According to PET-MAD-S 1.6 (machine-learned potential), neutral antisite Ag on the Au sublattice (next to 6 Ag, 4 Au and 2 Ga) in GaAg6Au5 (space group No. 12) (36-atom simulation cell, with respect to the elemental phases) has a formation enthalpy of 0.04 eV.